GGA-PBE gives delafossite AgAlO$_{2}$ (R-3m) a mass density of 6.091 g/cm3, an avg. NN distance r$_{NN}$ of 1.985 Å, an a-axis length of 2.917 Å, a lattice parameter c of 18.52 Å and an Ag-site bond length averaged over the 2 nearest neighbours of 2.126 Å. In experiments on it, a = 2.89, c = 18.27 Å.
GGA-PBEsol gives tetragonal NiCu$_{3}$Al$_{4}$ (P4/mmm) a volume per atom of 13 Å³ per atom.
PET-OMAD-S (machine-learned potential) gives trigonal Mg$_{2}$CdPAs (P3m1) a volume per atom of 20 Å³ per atom.
MACE-MPA-0 (machine-learned potential) predicts that monoclinic TiPt$_{2}$CoSi$_{4}$ (Pm) (uniaxial [010] strain of +0.75%) has a strain energy per atom of 0.200 meV atom⁻¹ and a uniaxial stress (tension positive) of 0.586 GPa.
GGA-PBEsol gives orthorhombic TaW$_{2}$ (Fmmm) (+1.5% biaxial strain parallel to (001)) a theoretical band-gap energy of 0.0 eV.
GGA-PBE predicts that rhombohedral TiSiC$_{2}$ (R3m) (uniaxial [0001] strain of +1%) has a mean transverse strain ε$_{trans}$ of -0.206 %.
GGA-PBE predicts that tetragonal Ti$_{2}$CN (P4/mmm) (+2% biaxial strain parallel to (001)) has a volume per atom of 10 Å³ per atom.
GGA-PBE gives cubic BaSrHfZrO$_{6}$ (F-43m) (+2% biaxial strain parallel to (001)) a volume per atom of 15 Å³ per atom.
r²SCAN predicts that rhombohedral Ta$_{2}$Nb$_{3}$As$_{5}$ (R-3m) has a mass density of 9.226 g/cm3, an avg. NN distance r$_{NN}$ of 2.592 Å, an a-axis length of 3.736 Å, a lattice parameter c of 45.34 Å and an As-site bond length averaged over the 6 nearest neighbours of 2.636 Å.
GGA-PBEsol predicts that tetragonal GaAl$_{2}$Sb$_{3}$ (I-4m2) (uniaxial [001] strain of +0.5%) has an a-axis length of 4.348 Å, a lattice parameter c of 18.50 Å, a mass density of 4.644 g/cm3, an avg. NN distance r$_{NN}$ of 2.663 Å, a minimum first-shell distance around Al of 2.668 Å and a maximum distance from Al to its first-shell neighbors of 2.671 Å.
r²SCAN0 gives monoclinic HfZr$_{2}$TiO$_{8}$ (C2/m) a theoretical minimum direct energy gap of 5.214 eV.
MACE-MPA-0 (machine-learned potential) gives tetragonal HfNbSiGeO$_{8}$ (I-4m2) a minimum optical phonon frequency ω$_{min}$ at the Γ point (imaginary modes negative) of 134.6 cm^-1.
r²SCAN+D3(BJ) gives monoclinic Al$_{8}$Te$_{2}$Se$_{3}$S$_{3}$ (Cm) (-0.75% biaxial strain parallel to (100)) an a-axis length of 16.74 Å, a lattice constant b of 3.735 Å, a lattice parameter c of 12.88 Å, a mass density of 3.333 g/cm3, an avg. NN distance r$_{NN}$ of 2.415 Å and a minimum first-shell distance around Al of 2.338 Å.
PBE+D3(BJ) gives TaZrS4 (P2/m) a theoretical band-gap energy of 0.0 eV.
GGA-PBEsol gives an isolated sheet of MoTe$_{2}$ a work function of 4.5 eV.
PBEsol+D3(BJ) predicts that double perovskite Cs$_{2}$AgInBr$_{6}$ (Fm-3m) has a volume per atom of 31 Å³ per atom.
GW (G0W0 from PBE) predicts that zinc-blende GaN (F-43m) has a theoretical minimum direct energy gap of 2.631 eV. In the lab, GaN (F-43m) shows a band gap of 3.3 eV (zincblende, 0 K, direct).
GGA-PBEsol gives trigonal TaMo$_{2}$N$_{3}$ (P-3m1) (+0.75% biaxial strain parallel to (10-10)) a lattice parameter c of 17.23 Å, a mass density of 11.31 g/cm3, an avg. NN distance r$_{NN}$ of 2.179 Å, a minimum first-shell distance around Ta of 2.197 Å, a maximum distance from Ta to its first-shell neighbors of 2.204 Å and an ε$_{⊥}$ (normal to the (10-10) plane) of -0.607 %.
GGA-PBE predicts that monoclinic TiW$_{2}$Ta$_{2}$ (Cm) (uniaxial [001] strain of -3.6%) has a DOS within ~0.2 eV of E$_{F}$ of 1.114 states/eV per atom, a strain energy per atom of 15.94 meV atom⁻¹ and a uniaxial stress (tension positive) of -8.549 GPa.
GGA-PBE predicts that hexagonal HfWN$_{2}$ (P-6m2) (under an applied pressure of 7.5 GPa) has a DOS within ~0.2 eV of E$_{F}$ of 0.274 states/eV per atom.
LDA+U gives rhombohedral Sr$_{3}$VMnO$_{8}$ (R3m) (+2% biaxial strain parallel to (0001)) a theoretical band-gap energy of 1.7 eV.
GGA-PBEsol gives orthorhombic CuZnGaSb$_{2}$ (Pmmm) (remark: doubtful) a N(E$_{F}$) of 0.450 states/eV per atom.
GGA-PBE gives monoclinic CdHgIn$_{2}$Al$_{2}$O$_{8}$ (Pm) (-0.8% biaxial strain parallel to (001)) (remark: doubtful) a hole effective mass m$_{h}$* harmonically averaged over directions of 2.609 m_0.
MACE-MPA-0 (machine-learned potential) predicts that RhCo (Imma) has an enthalpy of formation of 0.1 eV/atom.